With MACE-MPA-0 (machine-learned potential), we obtain for Sr2AuN (R-3m) a c44 of 29.18 GPa, a Poisson's ratio (Voigt–Reuss–Hill average) of 0.274, a speed of sound (longitudinal, polycrystalline) of 3.462 km/s, a shear sound speed (polycrystalline) of 1.933 km/s and an elastic Debye temperature θ_D of 219.5 K.
Calculations on tetragonal RbLiSe (rubidium lithium selenide) (P4/nmm, No. 129) with PET-OMat-S (machine-learned potential) yield a c44 of 12.00 GPa, a Poisson's ratio (Voigt–Reuss–Hill average) of 0.238, a speed of sound (longitudinal, polycrystalline) of 3.343 km/s, a shear sound speed (polycrystalline) of 1.959 km/s and an elastic Debye temperature θ_D of 215.0 K.
Calculations on tetragonal Zr-Mo-Cu compound Zr3MoCu2 (P4/mmm, No. 123) with PET-OMat-S (machine-learned potential) yield a c44 of 31.55 GPa, a Poisson's ratio (Voigt–Reuss–Hill average) of 0.371, a speed of sound (longitudinal, polycrystalline) of 4.603 km/s, a shear sound speed (polycrystalline) of 2.086 km/s and an elastic Debye temperature θ_D of 267.6 K.
Calculations on tetragonal Al2InP2N (I-4m2, No. 119) with PET-OMat-S (machine-learned potential) yield a c44 of 51.66 GPa, a Poisson's ratio (Voigt–Reuss–Hill average) of 0.294, an empirical Vickers hardness estimate of 6.607 GPa, a speed of sound (longitudinal, polycrystalline) of 6.344 km/s, a shear sound speed (polycrystalline) of 3.428 km/s and an elastic Debye temperature θ_D of 433.1 K.
Calculations on trigonal CsYBiH (cesium yttrium bismuth hydride) (P3m1, No. 156) with PET-MAD-S 1.6 (machine-learned potential) yield a c44 of 8.66 GPa, a Poisson's ratio (Voigt–Reuss–Hill average) of 0.328, a speed of sound (longitudinal, polycrystalline) of 2.396 km/s, a shear sound speed (polycrystalline) of 1.212 km/s and an elastic Debye temperature θ_D of 120.1 K.
With MACE-MPA-0 (machine-learned potential), we obtain for rhombohedral MgCs2C2O6 (R-3m, No. 166) a c44 of 12.87 GPa, a Poisson's ratio (Voigt–Reuss–Hill average) of 0.227, a speed of sound (longitudinal, polycrystalline) of 3.317 km/s, a shear sound speed (polycrystalline) of 1.972 km/s and an elastic Debye temperature θ_D of 254.6 K.
Calculations on tetragonal Ba-Mg-Au compound Ba2MgAu (P4/mmm, No. 123) with PET-MAD-S 1.6 (machine-learned potential) yield a c44 of 17.29 GPa, a Poisson's ratio (Voigt–Reuss–Hill average) of 0.287, a speed of sound (longitudinal, polycrystalline) of 2.613 km/s, a shear sound speed (polycrystalline) of 1.429 km/s and an elastic Debye temperature θ_D of 144.0 K.
With PET-OMAD-S (machine-learned potential), we obtain for rhombohedral ordered Hg0.5Zn0.5S0.5Se0.5 (R3m, No. 160) a c44 of 18.34 GPa, a Poisson's ratio (Voigt–Reuss–Hill average) of 0.348, a speed of sound (longitudinal, polycrystalline) of 3.608 km/s, a shear sound speed (polycrystalline) of 1.744 km/s and an elastic Debye temperature θ_D of 203.0 K.